compound; symmetry; system; method; remark; result
In6Sn; C2/m; (100) surface, 11.2 Å film; r2SCAN meta-GGA; doubtful: it includes the strain energy of another functional's geometry; surface energy 0.40 J/m2
B2 AlCo (1 1 0); -; film thickness 16.2 Å; DFT (PBEsol); doubtful: it includes the strain energy of another functional's geometry; surface energy 2.54 J/m2
hafnium titanium oxide HfTiO4; Pmc2_1; nitrogen incorporated on the oxygen sublattice (next to 2 Ti), doped with 6.25% nitrogen; DFT (PBEsol); -; "lattice constant a 3.876 Å; lattice constant b 9.225 Å; lattice constant c 6.232 Å; mean distance from the doped site to its 2 nearest neighbours 1.881 Å; change in volume per atom 1.526 %"
Sn3Ge2SiN8; Pm; V substituting for Sn (site 1 of 3), 16.7% V; DFT-LDA; -; "net spin moment of the cell 0.926 μB; largest spin moment on one atom 0.771 μB"